Computed values

formula; space group; case; functional; work function Φ [eV]
(110) tetragonal VAuZn2 surface; P4/mmm; 5.8 Å slab; DFT (PBE); 4.57
(110) cubic NbFeSb surface; F-43m; 6.2 Å slab; DFT (PBEsol); 4.22
Ir2Pd3; Immm; (001) surface, 13.6 Å film; DFT (PBE); 4.73
(311) antifluorite Mg2Ge surface; Fm-3m; 9.6 Å slab; DFT (PBEsol); 4.04